Calculated properties

We ran DFT-HSE06 on an Al_Hf center in monoclinic HfO₂ (charge +1, spin 1, about C1 symmetry, nucleus: Hf with 7 O at 2.03 to 2.25 Å, 2.25 Å from the atom with the most spin) (remark: a lower, rearranged state exists; the isotropic part lacks core polarization) and found that its ¹⁷⁷Hf principal hyperfine coupling constant (smallest in magnitude) is -14.0 MHz, its hafnium-177 hyperfine interaction tensor eigenvalue with the middle absolute value is -15.0 MHz and its ¹⁷⁷Hf HFC principal value Aii (greatest in magnitude) is -16.1 MHz.